SrNiH$_3$ (space group Pm$\bar{3}$m) by r²SCAN, from the Fermi surface => mean plasma frequency 4.92 eV
NbNiH$_3$ (space group Cmcm) by r²SCAN, from the Fermi surface => mean plasma frequency 3.20 eV
GeBrCl$_2$ (space group P4/mmm) by r²SCAN+rVV10, from the Fermi surface => mean plasma frequency 3.57 eV
L12 Cu$_3$Au (space group Pm$\bar{3}$m) by r²SCAN, from the Fermi surface => mean plasma frequency 7.58 eV
AcTa$_2$O$_6$ (space group P4/mmm) by r²SCAN+rVV10, from the Fermi surface => mean plasma frequency 3.63 eV
Cu$_2$Au (space group Cmmm) by r²SCAN, from the Fermi surface => mean plasma frequency 7.78 eV
TiV$_2$Pt (space group P4$_2$/mmc) by r²SCAN, from the Fermi surface => mean plasma frequency 3.04 eV
SnSb$_4$As$_3$ (space group R3m) by r²SCAN, from the Fermi surface => mean plasma frequency 3.27 eV
MgCu$_3$H (space group Pm$\bar{3}$m) by r²SCAN, from the Fermi surface => mean plasma frequency 7.88 eV
TaBeB (space group C2/m) by r²SCAN, from the Fermi surface => mean plasma frequency 3.11 eV
SnBi$_3$Sb$_6$ (space group R3m) by r²SCAN+rVV10, from the Fermi surface => mean plasma frequency 3.07 eV
HfCuSn (space group P6$_3$mc) by r²SCAN, from the Fermi surface => mean plasma frequency 3.35 eV